Calculated properties

| Compound | Symmetry | Functional | Calculated band gap [eV] |
|---|---|---|---|
| hexagonal PdAg₃ | P6₃/mmc | HSE06 hybrid DFT | 0.00 |